DFT results

| Compound | Case | Theory | Remark | Removal energy (at the easiest site found, with any ligands taken from the surface) [eV] |
|---|---|---|---|---|
| Si(111):F with one F on every top-layer Si atom, plus 6.9 adsorbed F per nm² | removal of one surface atom as SiF4(g), surface unit cell of 1.15 nm² | HSE06//r2SCAN+rVV10 | not checked against measurements; a rebuilt layer, which a real surface needn't reach; an upper bound | 0.39 |